Computed values

Task: estimate the DFT (r2SCAN) result for a Zn atom (bonded to 4 O and 1 H; to 5 O without the defect; 1.90 Å from the defect) at an O vacancy holding one H (charge +1; as H on metal; the missing O was bonded to 2 In and 2 Zn; nearest metals In at 1.9 Å, Zn at 2.0 Å, Zn at 2.2 Å, In at 3.0 Å and Ga at 3.0 Å) in a-InGaZnO (In:Ga:Zn = 1:1:4) (remark: not checked against measurements; a learned potential made the glass; without the cell's charged background, about 0.2 eV higher per unit of positive charge; with the core hole its sign may differ).
Answer: Zn 1s binding energy shift in the initial-state approximation, relative to the Zn mean in the pristine film 0.79 eV and change in the atom's initial-state Zn 1s binding energy on introducing the defect 0.61 eV

Q: What does hybrid DFT (HSE06) give for a substitutional platinum impurity at the hafnium site (PtHf) in ordered Hf0.5Zr0.5O2 (Pc, monoclinic) (polar orthorhombic phase, Hf and Zr in alternate (001) planes, charge +1, spin 1/2, about C1 symmetry, nucleus: Hf with 7 O at 2.01 to 2.43 Å, 2.43 Å from the atom with the most spin) (remark: hardly checked against measurements for such a metal; the isotropic part lacks core polarization)?
A: The isotropic component of the ¹⁷⁷Hf hyperfine tensor is -5.50 MHz and the dipolar ¹⁷⁷Hf hyperfine coupling constant T (A∥ = a_iso + 2T) is -0.26 MHz.

Q: What does PBEsol on r²SCAN geometries give for manganese diffusion by exchange with a vacancy in Re (P63/mmc, hexagonal) (substitutional on the Re site, paired with V_Re)?
A: The transition-state manganese magnetic moment is 0.64 μ_B.

Q: What does DFT (r2SCAN) give for diffusion of the Si vacancy along the (211) twin boundary in C11b MoSi2 (remark: not checked against measurements)?
A: The segregation energy relative to the same defect in bulk MoSi2 (negative = favourable) is -0.92 eV.

Q: What does r²SCAN+rVV10 give for the band of the bend of NH bonded to two Si (the lower in wavenumber of 2 such; one mode per cell) at the reacting site before the step N-H* + Hf(NEtMe)4 → N-Hf(NEtMe)3* + HNEtMe on β-Si3N4(0001) with NH2 and NH coverages of 6.0 and 6.0 nm⁻² (A_cell = 1.5 nm²) (remark: not checked against measurements)?
A: The integrated IR absorption intensity per cell, polarised along the surface normal is 0.2 km/mol.

Task: estimate the ωB97M-V//ωB97X-D3(BJ) result for the gas-phase protolysis MnCp2 + HI → MnCpI + CpH (remark: this method missed its lab check on transition metals' reaction enthalpies; a ground state's spin is unsure).
Answer: ΔHr(T = 298 K) -63.2 kJ/mol, reaction Gibbs energy ΔrG at 100 °C and 1 bar -68.9 kJ/mol, reaction Gibbs energy ΔrG at 200 °C and 1 bar -70.7 kJ/mol, reaction Gibbs energy ΔrG at 300 °C and 1 bar -72.4 kJ/mol and reaction Gibbs energy ΔrG at 400 °C and 1 bar -74.0 kJ/mol

Q: What does r²SCAN+rVV10//rev-vdW-DF2 give for CNH* → CN* + H* on Si/Ti-terminated Ti5Si3(0001) (remark: not checked against measurements; run without spin, with rev-vdW-DF2's change with spin added; the program warned about an electronic state; an adsorbed atom has sunk below the surface)?
A: The energy of reaction with all species adsorbed separately is -1.03 eV.

Q: What does TASK give for an N vacancy near the interface of Si3N4 on the polar faces of GaN (3.7 Å into the amorphous Si3N4 from interface 2, the N face, (000-1), of GaN against Si3N4, at a site bonded to 3 Si) (remark: one site in one model; one charge is only metastable; the glass itself may hold the carrier; includes a wider rearrangement of the stack; not converged with the cell's size; the same calculation in HSE06 missed its lab check)?
A: The E(+3/+2) − EV, with EV of GaN is 0.47 eV and the E(+2/+1) − EV, with EV of GaN is 0.32 eV.

Task: estimate the r²SCAN+rVV10 result for a bilayer of WSiGeN4 (N-Ge-N-W-N-Si-N from the bottom) on WSiGeN4 (N-Si-N-W-N-Ge-N from the bottom) in AbBcBbA CbBaBbC stacking (stacking written from the bottom layer up, anion sites capitalized) (remark: not checked against measurements).
Answer: valence band edge Ev at the zone centre relative to the vacuum above the top surface -4.948 eV, layer-projected weight of the valence band maximum (VBM) on layer 1 from the bottom 50 %, layer-projected weight of the valence band maximum (VBM) on layer 2 from the bottom 50 %, CBM at K vs. vacuum (top surface) -3.245 eV, CBM weight on layer 1 from the bottom 50 % and CBM weight on layer 2 from the bottom 50 %

Q: What does hybrid DFT (HSE06) give for a substitutional osmium impurity at the gallium site (OsGa) in ZnGaInO4 (P2/m, monoclinic) (Ga and Zn ordered in rows, charge 0, spin 3/2, about Cs symmetry, nucleus: O with 2 Zn at 1.96 Å, 1 Ga at 2.00 Å and 1 Os at 2.22 Å, 2.22 Å from the atom with the most spin)?
A: The ¹⁷O A-tensor eigenvalue of smallest magnitude is -30.8 MHz, the principal component of A(¹⁷O) with the second-largest magnitude is -37.5 MHz, the largest-magnitude principal value of the ¹⁷O hyperfine tensor is -48.6 MHz and the core contribution to the ¹⁷O Fermi contact term is 6.19 MHz.

Q: What does r²SCAN molecular dynamics give for a primary knock-on gallium atom in GaP (F-43m, cubic) (primary knock-on atom with 4 bonds to P, given 14.3 eV of kinetic energy roughly 3° from [110], 38° from head-on with a bonded neighbor, aimed 0.2 Å wide of the Ga atom 3.9 Å ahead, one 144-atom simulation at 0 K)?
A: The displacement of the primary knock-on atom from its lattice site at 6.61 fs is 0.41 Å, the displacement of the primary knock-on atom from its lattice site at 8.46 fs is 0.52 Å, the displacement of the primary knock-on atom from its lattice site at 12.3 fs is 0.74 Å, the displacement of the primary knock-on atom from its lattice site at 18.58 fs is 1.07 Å, the displacement of the primary knock-on atom from its lattice site at 25.54 fs is 1.40 Å and the displacement of the primary knock-on atom from its lattice site at 38.59 fs is 1.93 Å.

Q: What does DFT (r2SCAN) give for interstitial germanium diffusion in ZrSi2 (Cmcm, orthorhombic) (c < a < b setting) (remark: not checked against measurements)?
A: The diffusion barrier along [001] is 1.44 eV, the in-plane migration barrier, (010) plane is 1.56 eV, the upper bound on the 3D migration barrier is 4.24 eV and the formation energy of the highest transition state for Ge migration, referenced to bulk Ge is 4.72 eV.

Task: estimate the optB88-vdW//rev-vdW-DF2 result for the reaction CNH* → NH* + C* on Al/Ru-terminated RuAl(110) (remark: not checked against measurements).
Answer: energy of reaction with all species adsorbed separately -0.60 eV

Q: What does a mean-field microkinetic model on rev-vdW-DF2 (worse than guessing on published processes) give for thermal MoI4/NH3/H2 ALD of Mo2N on β-Mo2N(001) with Mo/N termination (doses: 10 Pa for 2 s then 100 Pa for 10 s then 100 Pa for 10 s, with 5 s purges) (remark: this model missed its lab check; the model lacks some of a nitride's states, so a lack of growth may be false; growth from the precursor alone may be false; saturation is unsure, as dense layers rebuild the surface; no growth of Mo2N; that may be false, as this functional puts deposition too far uphill)?
A: The net Mo deposition per ALD cycle at 100 °C is 0.00 atoms/nm², the net N deposition per ALD cycle at 100 °C is 0.00 atoms/nm², the net Mo deposition per ALD cycle at 200 °C is 0.032 atoms/nm² and the net N deposition per ALD cycle at 200 °C is 0.032 atoms/nm².

Task: estimate the RPBE//rev-vdW-DF2 result for the reaction Al(N(CH3)2)(iPr-amd)* → Al(N(CH3)2)* + iPr-amd* on Al/Cu-terminated θ-CuAl2(101) (iPr-amd: N,N'-diisopropylacetamidinate) (remark: the saddle has no imaginary mode on a rigid slab; the surface itself rearranges; the barrier may be too low, as DFT didn't follow the whole path; DFT didn't follow the whole path).
Answer: activation energy (Ea) relative to the adsorbed reactant state 1.62 eV

Task: estimate the harmonic transition-state theory on RPBE//rev-vdW-DF2 result for CH3CH2OH(ads) → CH3CHOH(ads) + H(ads) on Mo(110) at a PhEt precoverage of 1.7 nm⁻² (1.75 nm² cell, PhEt: ethylbenzene) (remark: the search may have missed a lower arrangement of the layer).
Answer: log10 kb (s⁻¹ per site, unit coverages) at 300 °C 4.1

Task: estimate the transition-state theory with Eckart tunneling on ωB97M-V//ωB97X-D3(BJ) result for the gas-phase oxidative addition Rh(Me-amd)(CO)2 + N2H4 → Rh(Me-amd)(NH2)2(CO)2 (Me-amd: N,N'-dimethylacetamidinate) (remark: this method missed its lab check on rates; spin-contaminated; may be far slower at low pressure).
Answer: log10 per-collision reaction probability (HPL, 100 °C) -35.9, log10 per-collision reaction probability (HPL, 200 °C) -29.5, log10 per-collision reaction probability (HPL, 300 °C) -25.3 and log10 per-collision reaction probability (HPL, 400 °C) -22.4

Task: estimate the ωB97M-V/SMD//B3LYP-D4 result for TS1 (ScF2(H2O)-NHSc(OH)2(H2O) + H3PO4, Sc–N cleavage, ScN cluster model, aq.) (3 further explicit waters, etchant at 1 mol/L, a path on which the metal first binds the new group; at this point: Sc-O forms).
Answer: Sc-N Wiberg bond order (bond to the leaving group) 0.50, intrinsic atomic orbital partial charge on the central scandium atom 1.49 e, leaving N atom charge (IAO) -1.00 e and WBI of the forming Sc–O bond 0.07

Q: What does r²SCAN on r²SCAN+rVV10 geometries give for a C atom (bonded to O and Mo, and to La of the surface) of intact adsorbed Mo(CO)6 on bare h-La2O3(0001) (surface coverage 0.83 nm⁻²) (remark: a bond of the surface opens; a little less sure, as it converged slowly)?
A: The Bader charge on C in the core-hole state, including the charge of the hole is 0.14 e and the adsorbate Bader electron gain in the core-hole state (overstates charge transfer) is 0.17.

Q: What does HSE06 on r²SCAN geometries give for a Zn atom (bonded to 5 O; 2.88 Å from the defect) at interstitial H (charge +1; as a hydroxyl; nearest metals Zn at 2.3 Å, In at 2.6 Å, Ga at 2.8 Å, Zn at 2.9 Å and Ga at 2.9 Å) in a-InGaZnO (In:Ga:Zn = 1:3:2) (remark: such values missed their lab check; a learned potential made the glass; includes a lasting rearrangement of the glass)?
A: The ⁶⁷Zn quadrupolar coupling constant C_Q is -27.9 MHz.

Task: estimate the r²SCAN-D4/SMD//B3LYP-D4 result for the aqueous cleavage of the Si-Ge bond of Si(GeH3)(OH)2-GeH3 (a cluster model of SiGe) by HF2⁻ (2 further explicit waters, etchant at 1 mol/L, associative path) (remark: this method missed its lab check; ωB97M-V's barriers for Ge and SiGe are far above those from measured etch rates).
Answer: ΔG‡ at 25 °C (maximum rise in G from the reactants or any prior minimum) 45.0 kJ/mol and per-bond log10 TST rate (rate in s⁻¹) for 1 M etchant at T = 25 °C 4.9

Task: estimate the PBE0-D3(BJ)//ωB97X-D3(BJ) result for the gas-phase reaction SiH2I2 + (CH3)3CNH2 → SiHI2NHC(CH3)3 + H2.
Answer: ΔHr(T = 298 K) -58.3 kJ/mol

Q: What does DFT (r2SCAN) give for an O atom (bonded to 3 In; to 3 In and 1 Zn without the defect; 3.51 Å from the defect) at an O vacancy holding one H (charge +1; as H on metal; the missing O was bonded to 2 Ga and 1 Zn; nearest metals Ga at 1.7 Å, Zn at 2.2 Å, Ga at 2.9 Å, Ga at 3.0 Å and Zn at 3.3 Å) in a-InGaZnO (In:Ga:Zn = 1:2:1) (remark: not checked against measurements; a learned potential made the glass; includes a lasting rearrangement of the glass; without the cell's charged background, about 0.2 eV higher per unit of positive charge; with the core hole its sign may differ)?
A: The O 1s binding energy shift in the initial-state approximation, relative to the O mean in the pristine film is -0.38 eV and the change in the atom's initial-state O 1s binding energy on introducing the defect is -0.67 eV.

Q: What does r²SCAN+rVV10 give for ethyl thiol on an unpassivated copper (110) surface (undissociated, 0.93 molecules/nm²)?
A: The Q_Bader(adsorbate), net is 0.03 e and the ΔWF on adsorption is -1.01 eV.

Q: What does r²SCAN+rVV10//rev-vdW-DF2 give for Al(CH3CH(CH2)CH3)Cl2* → AlCl2* + CH3CH(CH2)CH3* on the Al-terminated NiAl(100) surface (remark: this method puts whole depositions too far uphill)?
A: The energy of reaction with all species adsorbed separately is 0.12 eV.

Q: What does HSE06+D3(BJ) + transition-state theory with a kT/h prefactor give for an O dangling bond with a single Al back neighbor near the interface of an amorphous Al2O3 film on monolayer WSe2 (1.1 Å into the amorphous Al2O3 from interface 2, total charge 0, reaction: O-H + H′2 → O-H′ + HH′) (remark: one path at one site in one model; not checked against measurements)?
A: The decadic logarithm of the forward rate constant in 1/s, corrected for zero-point energy, at 125 °C is -10.5, the decadic logarithm of the forward rate constant in 1/s, corrected for zero-point energy, at 400 °C is -0.7, the log10(k_rev/s⁻¹) with zero-point energy correction at 125 °C is -10.5 and the log10(k_rev/s⁻¹) with zero-point energy correction at 400 °C is -0.7.

Task: estimate the ωB97M-V/SMD//B3LYP-D4 result for the neutral aqueous hydrolysis of Si(OH)3-F at the Si–F bond (associative route in pure H₂O, 6 explicit waters in addition to the reactants) (remark: this method missed its lab check).
Answer: ΔG‡ at 25 °C (maximum rise in G from the reactants or any prior minimum) 67.9 kJ/mol and log10 of the Eyring rate constant per bond (s⁻¹) in pure water at 25 °C 0.9

Task: estimate the harmonic transition-state theory on r²SCAN+rVV10//rev-vdW-DF2 result for the reaction Hf(MeCp)2(CH3)* → Hf(MeCp)2* + CH3* on Si-terminated HfSi(210) (axes b < c < a) (remark: the same calculation in rev-vdW-DF2 missed its lab check on barriers).
Answer: log10 k_fwd (s⁻¹) at 200 °C 0.8, log10 k_fwd (s⁻¹) at 300 °C 2.8, log10 k_fwd (s⁻¹) at 400 °C 4.2 and log10 kb (s⁻¹ per site, unit coverages) at 300 °C 9.9

Q: What does hybrid DFT (HSE06) give for Ga vacancy near the interface of coherently strained In0.5Ga0.5As on InP(001) (depth 8.1 Å in In0.5Ga0.5As from interface 1, 4 As nearest neighbours) (remark: one site in one model; the defect moves or rebonds away from this site; a broken-symmetry spin state; this method missed its lab check)?
A: The U_eff = E(q+1) + E(q−1) − 2E(q) at q = -1 is -0.37 eV.

Q: What does hybrid DFT (HSE06) give for V_O + H near the interface of a-ZrO2 on a-Al2O3 (z = 1.9 Å into amorphous Al2O3, with z = 0 at interface 1) (remark: one site in one model; a lower structure may be missing; the passivant doesn't stay bonded at the defect; includes a wider rearrangement of the stack; not checked against measurements)?
A: The Eb(H) referenced to H interstitial 4.7 Å inside a-Al2O3, bound > 0, EF = EV of a-ZrO2 is -0.01 eV and the hydrogen binding energy with respect to interstitial H 4.7 Å into amorphous Al2O3 (positive = bound), Fermi level in the middle of the amorphous ZrO2 band gap is -0.01 eV.

Q: What does r²SCAN-D4/SMD//B3LYP-D4 give for the reaction of HF with Si(OSiH3)2(OH)–OSiH3 (model compound for SiO2) that cleaves the Si–O linkage in aqueous solution (1 M etchant, 3 more waters treated explicitly, associative channel) (remark: this method missed its lab check)?
A: The ΔG(separated reactants → reactant complex) at 25 °C is 17.3 kJ/mol.

Q: What does r²SCAN+rVV10 give for the reaction O-H* + O-Y(OH)2* → (O)2Y(OH)* + H2O (condensation; following O-H* + YCp3 → O-Y(C5H5)2* + CpH and then O-Y(C5H5)2* + H2O → O-Y(C5H5)(OH)* + CpH and then O-Y(C5H5)(OH)* + H2O → O-Y(OH)2* + CpH; the grafted Y is bonded to two O and one OH of the surface) on SiO2 (amorphous, OH coverage 4.1 nm⁻²) (lateral cell size 1.45 nm²) (remark: not checked against measurements; a surface group had already gained or lost an atom, unlike in the equation; may be largely strain; one patch of a glass that a learned potential made; the starting fragment isn't quite the equation's)?
A: The forward activation energy Ea (from the initial state) is 0.12 eV, the reverse activation energy relative to the adsorbed products is 0.25 eV and the overall energy barrier including desorption (largest rise from any state to a subsequent one) is 0.98 eV.